[GGA-PBE] Sn4S5TeSe2, sheet: enthalpy of mixing from the two-dimensional end members Sn4S5Se3 and Sn4S5Te3 of the same structure type = 1.302 meV per atom